DFT results

Q: What does PBEsol give for Ge substituting for Sb (site 3 of 4) in Al3AsSb2 in P3m1 (1 in 12)?
A: The ΔE<sub>sub</sub> is 0.56 eV.